Task: estimate the rev-vdW-DF2 result for the reaction SiH(CH3)3* → SiH(CH3)2* + CH3* on Mo(110) precovered with 5.3 I per nm² (1.12 nm² cell) (remark: this method missed its lab check on clean surfaces' barriers; the barrier may be too high, as the path starts above the reactants' lowest state; the layer rearranges into a higher form than its reference, and a lower one may exist; only an estimate, as no saddle converged).
Answer: E_a from the adsorbed reactant 1.10 eV, E_TS relative to the gas-phase reactant 0.77 eV and change in apparent activation energy relative to the clean surface, both measured from the gas phase 0.52 eV